Computed values

Formula; Space group; Case; Functional; Remark; Result
Al substituting for Ni at the Σ3 (111)[1-10] symmetric tilt grain boundary in CsCl-type NiAl; -; one antisite atom per 0.57 nm²; GGA-PBEsol; "not checked against measurements; a lower, rearranged form isn't counted"; Rice-Wang embrittlement energy per antisite atom, negative if embrittling, antisite atom at the most stable site of either fracture surface -1.17 eV
gas-phase reaction Ti(NEt2)4 → Ti(NEt2)3 + NEt2; -; -; ωB97M-V//PBE0-D3(BJ); not checked against measurements; "bond dissociation enthalpy, ΔH_298 309.8 kJ mol⁻¹; ΔrG (298 K, 1 bar) 245 kJ mol⁻¹; ΔrG (500 K, 1 bar) 201 kJ mol⁻¹; ΔrG (700 K, 1 bar) 159 kJ mol⁻¹"
reaction Zr(N(CH3)2)2* → Zr(N(CH3)2)* + N(CH3)2* on Si-terminated ZrSi2(021) (axes c < a < b); -; -; rev-vdW-DF2; this method missed its lab check; reaction barrier measured from the adsorbed reactant 0.89 eV
12.5 cat.% Y + 6.25 cat.% Ce co-doped tetragonal Hf0.5Zr0.5O2 (P42/nmc) with compensating O vacancies on 3.12% of O sites; -; stress-free, Hf13Zr13Y4Ce2O62 SQS supercell, one configuration; r2SCAN+rVV10; "the tetragonal cell is distorted, and is tetragonal only on average; nearer to cubic than to tetragonal"; "effective CN of Ce 7.1; mean bond length around Ce 2.297 Å; effective CN of O 3.5; mean bond length around O 2.174 Å"
O-covered Ir(111) (0.25 ML, fcc sites, 2×2); -; "Cl atom (bonded to Si; one of 3 alike) of intact adsorbed SiCl4, at a coverage of 0.98/nm²"; PBEsol ΔSCF on r2SCAN+rVV10 geometries; "not checked against measurements; at best metastable, as a reacted form is lower"; ΔEB(Cl 2p3/2) relative to Si-bonded Cl in SiCl4 gas with the surface's pre-adsorption work function added -0.94 eV
alpha-Al2O3; R-3c; F on O's site next to interstitial H, charge -1, spin 1/2, about C1 symmetry, nucleus: Al with 1 H at 1.58 Å and 5 O at 1.88 to 2.15 Å, 3.6 Å from the atom with the most spin; DD-PBE0 on HSE06 geometries; this charge is never the stable one; "quadrupole coupling constant CQ(²⁷Al) -14.8 MHz; spin-up minus spin-down electron count in the atom's Voronoi cell 0.041 electrons"
gas-phase ligand exchange MoH2Cp2 + AlCl3 → MoH2CpCl + AlCpCl2; -; -; ωB97M-V//ωB97X-D3(BJ); -; "Eckart κ(T) for the highest transition state at T = 100 °C 1; Eckart κ(T) for the highest transition state at T = 200 °C 1; Eckart κ(T) for the highest transition state at T = 300 °C 1; Eckart κ(T) for the highest transition state at T = 400 °C 1"
amorphous InGaZnO4 of low density (5.53 g/cm³); -; O atom (bonded to 4 In at 2.13 to 2.34 Å), defect-free, quenched sample 8; HSE06 on r2SCAN geometries; "such values missed their lab check; a learned potential made the glass"; ¹⁷O quadrupolar coupling constant C_Q 3.47 MHz
Si(100)-(2×1) slab fully Cl-capped at the dimers, one Cl per dimer atom; -; "etch step (*Si)2SiCl2 + Cl2(g) → (*Si)SiCl3 + *SiCl (Cl2 breaking the Si-Si back bond; once the site has reacted with 1 Cl2), periodic surface cell, 1.18 nm² in area"; transition-state theory on rev-vdW-DF2//r2SCAN+rVV10; "r2SCAN+rVV10 missed its lab check on barriers; a lower path may exist; includes the strain of a crowded layer"; "log10 of the gas-surface reaction rate per open site in s⁻¹ at 1 Torr and 25 °C, gas phase as the initial state -4.9; log10 of the gas-surface reaction rate per open site in s⁻¹ at 1 Torr and 250 °C, gas phase as the initial state -1.8; log10 of the gas-surface reaction rate per open site in s⁻¹ at 1 Torr and 600 °C, gas phase as the initial state -0.1; log10 of the first-order rate constant in s⁻¹ for reaction of the adsorbed reactant at 25 °C 2.0; log10 of the first-order rate constant in s⁻¹ for reaction of the adsorbed reactant at 250 °C 6.1"
amorphous In-Ga-Zn oxide (In:Ga:Zn = 2:2:1); -; "O atom (bonded to 2 In, 1 Ga and 1 Zn; 3.01 Å from the defect) at interstitial H (charge -1; as H on metal; nearest metals In at 1.9 Å, In at 2.0 Å, Ga at 2.8 Å, Ga at 3.0 Å and In at 3.3 Å)"; r²SCAN; "such values missed their lab check; a learned potential made the glass; usually not the lowest form at this charge"; "¹⁷O quadrupolar coupling constant C_Q -1.69 MHz; asymmetry parameter of the nuclear quadrupole interaction 0.64"
a-InGaO (In:Ga = 3:1); -; "In atom (bonded to 4 O; 3.08 Å from the defect) at an O vacancy holding one H (charge -1; as H on metal; the missing O was bonded to 3 In and 1 Ga; nearest metals In at 2.1 Å, Ga at 2.2 Å, In at 2.5 Å, In at 2.7 Å and In at 3.7 Å)"; LAK on r2SCAN geometries; "such values missed their lab check, which had only other elements; a learned potential made the glass; it may ionize in a larger cell; metals trap two of the electrons, and in HSE06 such forms are almost never as stable as charge +1"; C_Q (e²qQ/h) of ¹¹⁵In -230 MHz
an isolated pair of neutral H and C atoms; -; lowest electronic state found, spin-unrestricted; scalar-relativistic PBE0; unlike r2SCAN's; "N↑ − N↓ at 0.6 Å separation 1; N↑ − N↓ at 0.7 Å separation 1; N↑ − N↓ at 0.8 Å separation 1"
O_i defect in amorphous In-Ga-Zn oxide, cation ratio In:Ga:Zn = 3:2:1; -; at a site where it rests at charge 0 as a peroxide ion, with O bonded to In at 2.35 Å, In at 2.38 Å, In at 2.44 Å, and O bonded to In at 2.13 Å, In at 2.17 Å, In at 2.43 Å; DD-PBE0; "a learned potential made the glass; not checked against measurements, and a related check on crystals missed; one site in one model"; "(0/−2) transition level below the conduction band 1.42 eV; (0/−2) transition level above the valence band 1.82 eV"
neutral Se atom interacting with a neutral W atom in vacuum; -; spin treatment: unrestricted, state: lowest found; scalar-relativistic Hartree-Fock; unlike r2SCAN's; "N↑ − N↓ at 0.35 Å separation 2; N↑ − N↓ at 0.5 Å separation 2; N↑ − N↓ at 1.3 Å separation 2; N↑ − N↓ at 1.4 Å separation 2; N↑ − N↓ at 1.5 Å separation 2; N↑ − N↓ at 1.6 Å separation 2"
the gas-phase dissociation AlMe2(SH) → AlMe2 + SH; -; -; CCSD(T)//ωB97X-D3(BJ); not checked against measurements; bond cleavage energy at 0 K 4.22 eV
Al-Nb co-doped m-HfO2 (P21/c), 3.12 cat% Al and 3.12 cat% Nb; -; stress-free, Hf30AlNbO64 SQS supercell, one configuration; r²SCAN; not checked against measurements; ΔE vs. Pca2_1 -64.4 meV per formula unit
the gas-phase dissociation SbH2(vinyl) → SbH(vinyl) + H; -; -; r2SCAN-D4//ωB97X-D3(BJ); not checked against measurements; bond cleavage energy at 0 K 2.61 eV
O⁺ fragment ion production via e⁻ + FeOF → FeF + O⁺ + 2e⁻ in the gas phase; -; -; r2SCAN-D4//ωB97X-D3(BJ); "not checked against measurements; a ground state's spin is unsure"; thermodynamic threshold energy at 0 K 18.59 eV
coincidence interface of Si-terminated NiSi2(111) with N-terminated TiN(111); -; surface cell ratio 7:12, misorientation 10.9°, ε1 = -2.8% and ε2 = -2.8% in TiN; r²SCAN; "not checked against measurements; an idealized interface; a lower structure may exist"; cleavage work within the NiSi2 film or substrate, leaving its interfacial layer attached 2.46 J m⁻²
gaseous SnO(OH); -; name: hydroxooxotin; ωB97M-V without VV10//ωB97X-D3(BJ); -; magnitude of the dipole moment 1.69 D
GaP; -; substitutional O on the P site (O(P)), net charge -1 e; r²SCAN; such values missed their lab check, which had only other elements; "Ga 2p binding-energy shift from the defect-free crystal in the initial-state approximation (average of 2 atoms 1.9 Å from the defect center) -0.10 eV; initial-state Ga 2p core-level shift ΔEB with respect to the perfect crystal for the atom at 2.1 Å from the defect centre 0.20 eV; initial-state Ga 2p core-level shift ΔEB with respect to the perfect crystal for the atom at 2.9 Å from the defect centre -0.39 eV; initial-state P 2p core-level binding-energy shift relative to the perfect crystal (single atom 3.3 Å from the defect center, lower value of the 2 inequivalent sites at that distance) -0.55 eV; mean P 2p BE shift vs. defect-free bulk in the initial-state approximation (2 atoms 3.3 Å from the defect centre, higher-valued of 2 groups at this distance) -0.35 eV; P 2p binding-energy shift from the defect-free crystal in the initial-state approximation (average of 2 atoms 3.6 Å from the defect center) -0.21 eV"
zincblende Ge0.5Si0.5; F-43m, cubic; interstitial O atom (O(i)); r²SCAN; -; Bader charge of the O atom in charge state 0 -1.51 e
gaseous SiCl2BrI; -; name: bromodichloroiodosilane; ωB97X-D3(BJ); -; "r(Si-Cl) (center to ligand) 2.024 Å; distance between Si and Br 2.182 Å; distance between Si and I 2.387 Å; Br–Si–Cl angle 109 °; Br–Si–I angle 110 °; Cl–Si–Cl angle 109 °"
α-AlF3(01-12) + 1 AlF3; -; ligand transfer F* + HCOOH → HCOO* + HF, which hands HCOO to the added Al atom (originally bonded to 5 F), periodic surface cell, 1.92 nm² in area; HSE06-D3(BJ)//r2SCAN+rVV10; not checked against measurements; "binding energy of the reactant on the surface before reaction (negative if bound) -2.01 eV; ΔE from separated reactants to adsorbed products, prior to desorption -0.90 eV; ΔEr between separated reactants and separated products, surface in its lowest-lying structure found -0.24 eV"